Calculated properties

Formula	Symmetry	System	Method	Remark	Result
Ti2NbPd9	#123	neutral palladium vacancy defect (VPd) (site 4 of 4), 48-atom simulation cell	r²SCAN+SOC	-	density of states within about 0.4 eV of the Fermi energy 1.000 states/eV per atom
W4SnS10	Cm	sheet, 1 layer	rev-vdW-DF2	doubtful: the gap is so narrow that the bands may be crossed or inverted	computed electronic band gap 0.1 eV